kesterite SnZnAg₂Te₄ by SevenNet-0 (machine-learned potential) → volume 33.2 Å³ per atom
Sc₄IrCuAl₂ intermetallic (R-3m), (0001) in-plane biaxial strain of +0.5% by DFT-PBE → volume 18.4 Å³ per atom
CuPt-ordered GaInAs₂ (R3m), (0001) in-plane biaxial strain of -0.5% by PET-OMAD-S (machine-learned potential) → energy relative to the unstrained structure 0.520 meV/atom, half-trace of the in-plane stress tensor (compression negative) -0.631 GPa
AsTaSe₄, isolated sheet by DFT-PBE → calculated energy gap 0.00 eV
Ga₄NAs₂Sb (Pmm2) by PET-OMAD-S (machine-learned potential) → ΔHf -0.09 eV per atom
pilsenite (Bi₄Te₃), (0001) in-plane biaxial strain of +1.5% by DFT-PBE → energy relative to the unstrained structure 2.853 meV/atom, half-trace of the in-plane stress tensor (compression negative) 0.840 GPa
chalcopyrite ZnGeAs₂ (I-42d), uniaxially strained by -3% along [001], zero transverse strain by CHGNet 0.3.0 (machine-learned potential) → lowest zone-centre optic mode frequency (negative when imaginary) -51.72 cm^-1
cubic SnCsBr₃ (Pm-3m) by DFT-PBE → orientationally averaged effective hole mass (harmonic average) 0.068 m_e
SnGe₃Te₄ (R-3m), (10-10) in-plane biaxial strain of +2.4% by DFT-PBEsol → a 4.208 Å, cell parameter along the c axis 42.70 Å, density 6.317 g/cm3, mean nearest-neighbor separation 2.995 Å, shortest Ge–X distance (X in the first shell) 2.972 Å, distance from germanium to the furthest atom in its first coordination sphere 3.005 Å
LiBiCr₄O₈ (lithium bismuth chromium oxide) (I-4m2), +1.2% [100] uniaxial strain by SevenNet-l3i5 (machine-learned potential) → volume 11.9 Å³ per atom
Ge2HfTiO6 (Fm-3m) by SevenNet-0 (machine-learned potential) (remark: without LO-TO splitting) → highest phonon wavenumber at q = 0 (without LO–TO splitting) 924 cm^-1
Ge₃Si₁₁ (R3m), +1% [0001] uniaxial strain by DFT-PBEsol → volume 20.7 Å³ per atom
SbGaSe₂Te (Cm) by rev-vdW-DF2 → density of states N(E) averaged over approximately EF ± 0.2 eV 0.184 states/eV per atom
ScTaO₄ (scandium tantalum oxide) (Cmmm), with the lattice vectors of VTaO₄ by HSE03 → calculated direct gap Eg,dir 3.941 eV
HfSn₃O₈ (hafnium tin oxide) (Fmm2), under 3 GPa pressure by DFT-PBE → volume 28.7 Å³ per atom
AlInN₂ (aluminum indium nitride) (C2/m) by DFT-PBEsol → calculated energy gap 1.57 eV [experiment: Al0.5In0.5N (alloy, wurtzite, P63mc): optical gap = 2.56 eV (film, sputtered on sapphire, degenerate n-type 10^20-10^21 cm-3, Burstein-Moss shifted)]
SnPb₅S₄Se₂ (C2/m) by DFT-PBE → a 22.23 Å, b lattice parameter 4.282 Å, cell parameter along the c axis 7.414 Å, density 7.192 g/cm3, mean nearest-neighbor separation 3.000 Å, cell angle beta (conventional cell) 109.5 degrees
orthorhombic TiBaO₃, (001) in-plane biaxial strain of +1.2% by DFT-PBEsol → distance from oxygen to the furthest atom in its first coordination sphere 2.011 Å, out-of-plane strain ε⊥ for the (001) orientation -0.563 %
TaW intermetallic (Cmme), +1% biaxial (100) strain at constant perpendicular cell length by PET-OMAD-S (machine-learned potential) → energy relative to the unstrained structure 5.032 meV/atom, half-trace of the in-plane stress tensor (compression negative) 4.760 GPa
MgInAlO₄ (magnesium indium aluminum oxide) (R3m) by DFT (r2SCAN) → calculated energy gap 3.31 eV
MgCd₂ZnO₄ (magnesium cadmium zinc oxide) (Cm) by DFT-PBEsol → orientationally averaged effective hole mass (harmonic average) 0.341 m_e
In₄NPSb₂ (R3m), under 1 GPa pressure by DFT (r2SCAN) → volume 27.0 Å³ per atom
Cr₃Fe₃Sn₂ intermetallic (P-6m2) by DFT-PBEsol → density 8.592 g/cm3, mean nearest-neighbor separation 2.443 Å, a 5.405 Å, cell parameter along the c axis 4.285 Å, average distance from the Cr site to its 12 nearest neighbors 2.666 Å
Li₂IBr (P4/mmm) by LAK (remark: doubtful) → lowest zone-centre optic mode frequency (negative when imaginary) -124.5 cm^-1
VAsF (Cmmm) by r2SCAN+D3(BJ) (remark: not the ground state) → net magnetization 0.67 μB/atom
Fe₄Co₃Ni intermetallic (Cmmm), uniaxially strained by +1.5% along [010], zero transverse strain by DFT-PBE → density of states N(E) averaged over approximately EF ± 0.2 eV 1.035 states/eV per atom, spin polarization near the Fermi level -70.56 %, maximum atom-resolved spin moment 2.780 μ_B, axial stress under uniaxial loading (tensile positive) 3.192 GPa
pyrochlore Y2Hf2O7 (Fd-3m) by DFT-PBEsol → a 10.39 Å, density 7.668 g/cm3, mean nearest-neighbor separation 2.108 Å, shortest Y–X distance (X in the first shell) 2.249 Å, distance from yttrium to the furthest atom in its first coordination sphere 2.484 Å
Na2LaNdO4 (I-4m2) by MACE-MPA-0 (machine-learned potential) → lowest zone-centre optic mode frequency (negative when imaginary) 76.37 cm^-1
SnMoS₄ (tin molybdenum sulfide) (P2/m) by rev-vdW-DF2 → density of states N(E) averaged over approximately EF ± 0.2 eV 0.395 states/eV per atom
InGaAl₄As₆ (indium gallium aluminum arsenide) (P3m1), with the lattice vectors of InGaAl₄P₆ by GLLB-SC → calculated energy gap 1.43 eV
KNbO₃ (potassium niobium oxide) (Pm-3m) by DFT-PBEsol → energy relative to the R3m phase 6.05 meV/atom
M'-LuTaO4 (P2/c), at 5 GPa by revPBE (remark: doubtful: it includes the strain energy of another functional's geometry) → H − H(P-4m2) -177.8 meV/atom